Computed values

CoMn5 (Cmmm, No. 65)
functional: r2SCAN
remark: without LO-TO splitting
highest zone-center phonon frequency: 251 cm⁻¹

Ni3Zn2O8 (C2/m, No. 12)
functional: r2SCAN+U
rms displacement along one axis at 0 K (Zn): 0.041 Å
rms displacement along one axis at 0 K (Ni): 0.033 Å
rms displacement along one axis at 0 K (O): 0.051 Å

ZnMgSi2P4 (I-4, No. 82)
functional: r2SCAN
elastic constant (C11): 132 GPa
elastic constant (C12): 59.3 GPa
elastic constant (C13): 67.6 GPa
elastic constant (C33): 120 GPa
elastic constant (C44): 63.0 GPa
elastic constant (C66): 57.2 GPa

LaCN2Cl (P21/m, No. 11)
functional: r2SCAN
highest polar longitudinal frequency: 2178 cm-1

TaNbO5 (Cc), electrons
functional: HSE06+SOC
highest power factor over relaxation time (300 K): 6.6 ×10¹⁰ W/(m K² s)
highest power factor over relaxation time (600 K): 16 ×10¹⁰ W/(m K² s)
highest power factor over relaxation time (900 K): 22 ×10¹⁰ W/(m K² s)

InMg2AgTe4 (I-42m, No. 121), holes
functional: HSE06+SOC
Seebeck coefficient at 300 K (doping 1e+18 per cm³): 501 μV/K
Seebeck coefficient at 300 K (doping 1e+19 per cm³): 305 μV/K
Seebeck coefficient at 300 K (doping 1e+20 per cm³): 132 μV/K
Seebeck coefficient at 300 K (doping 1e+21 per cm³): 38 μV/K

Cu2Mg (Fd-3m, No. 227)
functional: r2SCAN
resistivity rise at 300 K: 0.36 % per K
resistivity at 77 K: 0.71 μΩ cm
resistivity of 8nm wire along best of three axes at 300 K: 15 μΩ cm
current weighted mean free path at 300 K: 19 nm
Drude lifetime at 300 K: 17 fs
electronic thermal conductivity by Wiedemann Franz at 300 K: 160 W/(m K)

ordered Mg0.25Cd0.75O (Cmmm, No. 65), holes
functional: r2SCAN+SOC
remark: The undoped crystal's own electrons and holes change the coefficient by 10 μV/K or more up to 10¹⁸ per cm³ at 600 K and up to 10¹⁹ at 900 K, and the second set's often at heavier doping and lower temperature too. Those values, of which some even have their sign reversed, hang on the gap, and on giving electrons and holes the same relaxation time. r2SCAN usually makes a gap too narrow. HSE06 gives these bands a gap of 1.33 eV
Seebeck coefficient at 300 K (doping 1e+18 per cm³): 670 μV/K
Seebeck coefficient at 300 K (doping 1e+19 per cm³): 473 μV/K
Seebeck coefficient at 300 K (doping 1e+20 per cm³): 286 μV/K
Seebeck coefficient at 300 K (doping 1e+21 per cm³): 131 μV/K

Au2Ba4AsP (P2/m, No. 10)
functional: r2SCAN+rVV10
mean on site force constant (Ba): 61 N/m
mean on site force constant (Au): 27 N/m
mean on site force constant (As): 65 N/m
mean on site force constant (P): 62 N/m

NpSr2Rb3O6 (C2/m, No. 12), at T = 600 K
functional: r2SCAN
isochoric heat capacity: 2.16 MJ/(m³ K)

ordered BeTe0.75Se0.25 (P-4m2, No. 115)
functional: r2SCAN
refractive indices for light polarised (across c): 2.568
refractive indices for light polarised (along c): 2.569

geikielite (MgTiO3) (R-3), holes
functional: PBEsol on HSE06 bands+SOC
remark: At their thermal speed the carriers would travel less than 0.5 nm between collisions, so transport in bands, which the calculation assumes, doesn't hold
drift mobility at 300 K (a): 3.1 cm²/(V s)
drift mobility at 300 K (c): 2.5 cm²/(V s)

C10H12O14Y2 (P-1, No. 2)
functional: r2SCAN and r2SCAN+rVV10
highest polar longitudinal frequency: 3505 cm-1

CuZn2SbSe4 (I-42m)
functional: r2SCAN+rVV10
remark: has imaginary modes; without LO-TO splitting
highest zone-center phonon frequency: 212 cm⁻¹

PtSn4 (Ccce)
functional: r2SCAN
remark: without LO-TO splitting
highest zone-center phonon frequency: 152 cm⁻¹

K2HfF6 (C2/c)
functional: r2SCAN
rms displacement along one axis at 298 K (K): 0.126 Å
rms displacement along one axis at 298 K (Hf): 0.083 Å
rms displacement along one axis at 298 K (F): 0.126 Å